First-principles data

Ni$_2$IrLa(11-20) (space group R3m), 8.4 Å film
functional: PBEsol+DMFT
maximum PM-phase persistent d-shell moment: 0.312 μB
largest instantaneous d-shell magnetic moment: 1.053 μB
ratio of the quasiparticle effective mass to the band mass: 1.508

AlScLu$_2$O$_6$ (space group C2/m), Zr on the Sc site ($\mathrm{Zr_{Sc}}$), 1 in 4
functional: HSE06
unit-cell edge length a: 9.282 angstrom
unit cell dimension b: 5.348 angstrom
cell parameter along the c axis: 5.374 angstrom
mean dopant–neighbour distance over the 6 closest atoms: 2.132 angstrom
atomic volume change ΔΩ/Ω$_0$: 0.942 %

Pt$_2$W (space group Immm), Bi on the W site ($\mathrm{Bi_{W}}$), 1 in 9
functional: r2SCAN+rVV10
ΔE$_{sub}$: 2.49 eV

SnAg$_2$, slab cut parallel to the (100) plane, about 7 Å thick
functional: PBEsol
unit-cell edge length a: 3.640 angstrom
unit cell dimension b: 8.688 angstrom
mean nearest-neighbor separation: 2.820 angstrom
thickness d from the bottommost to the topmost atom: 5.390 angstrom

K2CuPbN6O12 (space group Fmmm), neutral Pb-on-K antisite, 44-atom cell
functional: PBEsol
mean outward relaxation of the nearest neighbours around the defect: -0.058 angstrom
largest displacement magnitude among host-lattice atoms: 0.305 angstrom

Bi$_2$Ba$_4$S (space group I4/mmm)
functional: HSE06
volume: 44.8 Å³ per atom

Ga$_2$Au$_3$Ba (space group P6/mmm)
functional: HSE06
density of states within about 0.4 eV of the Fermi energy: 0.390 states/eV per atom

In$_4$HgP$_4$S (space group R3m)
functional: PET-MAD-S 1.6 (machine-learned potential)
polycrystalline shear modulus in the Voigt-Reuss-Hill approximation: 26.98 GPa
Young's modulus (Voigt–Reuss–Hill average): 70.78 GPa
second-order elastic constant C$_{11}$: 104.0 GPa
second-order elastic constant C$_{12}$: 42.88 GPa
second-order elastic constant C$_{13}$: 38.30 GPa
second-order elastic constant C$_{33}$: 116.9 GPa